DFT results

| Formula | Case | Method | Remark | log10(k∞,max/s⁻¹) at 200 °C | log10(k∞,max/s⁻¹) at 300 °C | log10(k∞,max/s⁻¹) at 400 °C |
|---|---|---|---|---|---|---|
| gas-phase reaction ZrI(NMe2)3 → Zr(NMe2)3 + I | - | a collision-limit estimate on ωB97M(2)//PBE0-D3(BJ) | not checked against measurements | -26.7 | -19.1 | -13.7 |
| the gas-phase reaction CuCl(N2) → CuCl + N2 | - | a collision-limit estimate on ωB97M(2)//PBE0-D3(BJ) | not checked against measurements | 3.3 | 5.7 | 7.4 |
| gas-phase reaction Si(iPr)(NMe2)3 → Si(NMe2)3 + iPr | - | a collision-limit estimate on CCSD(T)//PBE0-D3(BJ) | not checked against measurements | -17.8 | -11.0 | -6.2 |
| gas-phase reaction Al(hmds)3 → Al(hmds)2 + hmds | hmds: bis(trimethylsilyl)amido | a collision-limit estimate on r2SCAN-D4//PBE0-D3(BJ) | not checked against measurements | -23.7 | -15.3 | -9.5 |
| gas-phase reaction ZnCl2(PH3) → ZnCl2 + PH3 | - | a collision-limit estimate on CCSD(T)//PBE0-D3(BJ) | not checked against measurements | 11.1 | 11.9 | 12.4 |
| gas-phase reaction TaF4(OiPr) → TaF4 + OiPr | - | a collision-limit estimate on CCSD(T)//PBE0-D3(BJ) | not checked against measurements | -32.9 | -23.8 | -17.5 |
| the gas-phase reaction Ti(OMe)3(SMe) → Ti(OMe)3 + SMe | - | a collision-limit estimate on PBE0-D3(BJ) | not checked against measurements | -10.2 | -4.8 | -1.1 |
| gas-phase reaction [AlCl2(SH)]2 → 2 AlCl2(SH) | - | a collision-limit estimate on CCSD(T)//PBE0-D3(BJ) | not checked against measurements | 2.2 | 5.4 | 7.6 |
| gas-phase reaction SbFCl2 → SbCl2 + F | - | a collision-limit estimate on ωB97M(2)//PBE0-D3(BJ) | not checked against measurements | -33.1 | -24.4 | -18.3 |
| gas-phase reaction Mg(vinyl)2 → Mg(vinyl) + vinyl | - | a collision-limit estimate on r2SCAN-D4//PBE0-D3(BJ) | not checked against measurements | -11.6 | -6.4 | -2.7 |
| gas-phase reaction Ge(OAc)2 → Ge(OAc) + OAc | - | a collision-limit estimate on ωB97M-V//PBE0-D3(BJ) | not checked against measurements | -25.8 | -17.8 | -12.3 |
| gas-phase reaction LaCp2F → LaCp2 + F | - | a collision-limit estimate on PBE0-D3(BJ) | not checked against measurements | -54.4 | -42.2 | -33.6 |